Computed values

K2HfH6 (#189), Ta_{Hf} by r2SCAN with HSE06 band edges → unpaired electrons (charge +1) 0.00, unpaired electrons (charge 0) 1, unpaired electrons (charge -1) 0.00
CuTiPSe5 (#2), F_{Se}, site 2i at 0.28 0.44 0.67 by r2SCAN+rVV10 with HSE06 band edges → unpaired electrons (charge +1) 0.00, unpaired electrons (charge 0) 1, unpaired electrons (charge -1) 0.00
chalcopyrite BeGeN2, Ge_{i} by r2SCAN with HSE06 band edges → unpaired electrons (charge +4) 0.00, unpaired electrons (charge +3) 1, unpaired electrons (charge +2) 0.00, unpaired electrons (charge 0) 0.00, unpaired electrons (charge -1) 1
CsSnSe3 (#2), Sb_{Se}, site 2i at 0.19 0.62 0.61 by r2SCAN+rVV10 with HSE06 band edges → unpaired electrons (charge +1) 0.00, unpaired electrons (charge 0) 1, unpaired electrons (charge -1) 0.00
Mg2NbN3 (C2/c), W on Nb's site by r2SCAN with HSE06 band edges (remark: further charges may be stable) → unpaired electrons (charge +1) 0.00, unpaired electrons (charge 0) 1
stannite-type Cu2HgSiTe4, Cr_{Cu} by r2SCAN+rVV10 with HSE06 band edges (remark: further charges may be stable) → unpaired electrons (charge +1) 4, unpaired electrons (charge 0) 5
GaAl3N4 (Cm), interstitial Al by r2SCAN with HSE06 band edges (remark: further charges may be stable) → unpaired electrons (charge +3) 0.00, unpaired electrons (charge +1) 0.00, unpaired electrons (charge 0) 1, unpaired electrons (charge -1) 0.00
La4Zr3O12 (P1), Al on Zr's site, site 1a at 0.72 0.41 0.88 by r2SCAN with HSE06 band edges → unpaired electrons (charge +1) 0.00, unpaired electrons (charge 0) 1, unpaired electrons (charge -1) 0.00
Ag3TaS4 (#215), Ni_{Ta} by r2SCAN+rVV10 with HSE06 band edges (remark: further charges may be stable) → unpaired electrons (charge +1) 0.00, unpaired electrons (charge -1) 2, unpaired electrons (charge -3) 2
rock-salt strontium monoselenide (#225), Li_{Sr} by r2SCAN+rVV10 with HSE06 band edges (remark: further charges may be stable) → unpaired electrons (charge 0) 1, unpaired electrons (charge -1) 0.00
Sr4Nb2O9 (#176), O_{i} by r2SCAN with HSE06 band edges (remark: further charges may be stable) → unpaired electrons (charge 0) 0.00, unpaired electrons (charge -1) 1, unpaired electrons (charge -2) 0.00
α-strontium metasilicate (#15), Al_{Si}, site 8f at 0.12 0.46 0.25 by r2SCAN with HSE06 band edges (remark: further charges may be stable) → unpaired electrons (charge 0) 1, unpaired electrons (charge -1) 0.00